Calculated properties

[DD-PBE0] YSc2In2N5 in Cm, no. 8: computed band gap = 2.04 eV
[r2SCAN] HfAu2 in P6/mmm, no. 191 (remark: doubtful): lowest optical phonon at the zone centre (negative if imaginary) = 54.58 cm⁻¹
[HSE12s] Pb2SiGe3 in Cm: computed band gap = 0.00 eV
[optPBE-vdW] Mg3Cu6AlGa2 in C2/m, no. 12: volume = 14.6 Å³ per atom
[r2SCAN] rutile VO2 in P42/mnm, at 4.5 GPa: lowest optical phonon at the zone centre (negative if imaginary) = -277.9 cm⁻¹
[rVV10] TaNbAl in I4mm, no. 107: density of states within about 0.2 eV of the Fermi level = 1.046 states/eV per atom, mean Fermi velocity = 2.767 10⁵ m/s
[r2SCAN] Pb4CGe3 in P3m1, no. 156 (remark: without LO-TO splitting): highest zone-center phonon = 446 cm⁻¹
[HSE06] YAlO3 in P3m1, no. 156, -3% biaxial strain in the (0001) plane: computed band gap = 4.69 eV